Computed values

Compound  Symmetry  System  Functional  Result
orthorhombic AlCr5Nb6  Immm, #71  -  r²SCAN  bulk over shear modulus 3.08
monoclinic Bi2MgO4  C2/m, #12  oxygen-site fluorine (FO), Wyckoff position 4i (0.38, 0, 0.55), at the chemical potential limit that most favours the defect  r²SCAN with HSE06 band edges  formation energy with Fermi level in mid gap -0.16 eV
hexagonal In3O4P  P6_3, #173  indium self-interstitial (In_i), in the growth environment that most promotes this defect  r²SCAN with HSE06 band edges  formation energy with Fermi level at valence band top (charge +1) 0.21 eV
monoclinic AgO4Te  P2/m, #10  -  r²SCAN+rVV10 shifted to the HSE06 gap  refractive index at 589 nm 1.67
rhombohedral CdK2Rb2Sb2  R-3m, #166  -  r²SCAN+rVV10 shifted to the HSE06 gap  direct absorption at 589 nm 3.7 per μm
tetragonal AuCa2Pd3Si4  P-4m2, #115  -  r²SCAN  lowest plasmon 14.32 eV; width of hyperbolic range 0.00 eV
WFePd6  P4/mmm  -  r²SCAN with spin–orbit coupling  orbital moments (spins along b, Fe) 0.068 μB; orbital moments (spins along c, W) -0.012 μB; orbital moments (spins along c, Fe) 0.039 μB
cubic CoGeMnRu  F-43m, #216  -  r²SCAN with spin–orbit coupling  orbital moments (spins along [1 −1 1], Mn) 0.022 μB; orbital moments (spins along [1 −1 1], Co) 0.040 μB; orbital moments (spins along [110], Mn) 0.022 μB
monoclinic Na2Rb3S6U  C2/m, #12  -  HSE  sizes of the largest moments within atomic spheres (U) 0.26 μB; sizes of the largest moments within atomic spheres (S) 0.25 μB
monoclinic AuS2SeSn4  P2/m, #10  -  r²SCAN  field gradient Vzz (Au) -15.0 ×10²¹ V/m²; field gradient's asymmetry (Au) 0.51; quadrupole coupling size (Au) 198 MHz; highest NQR line (Au) 103 MHz
monoclinic AuFeTe4  C2/m, #12  -  r²SCAN  Curie temperature 237 K; mean field temperature 298 K; Curie Weiss temperature 298 K; spin wave stiffness 397 meV Å²; exchange stiffness 2.8 pJ/m
tetragonal CaCuPtSi2  I-4m2, #119  -  r²SCAN  field gradient Vzz (Si) 0.88 ×10²¹ V/m²